[r2SCAN molecular dynamics] Si(100)-(2×1):Cl with one Cl per dimer Si atom, recoil ejection of Cl from the surface, kick 25° from the outward normal at a random open azimuth to the Cl atom, which has 1 Cl-Si bond to the surface and is outermost, 1.18 nm² cell at 0 K, one trajectory after a recoil of 5.119 eV: instantaneous restoring force experienced by Cl at time 12.07 fs = 2.61 eV/Å, instantaneous restoring force experienced by Cl at time 25.04 fs = 2.08 eV/Å, instantaneous restoring force experienced by Cl at time 44.82 fs = 1.42 eV/Å, instantaneous restoring force experienced by Cl at time 67.36 fs = 0.48 eV/Å, instantaneous restoring force experienced by Cl at time 95.19 fs = 0.16 eV/Å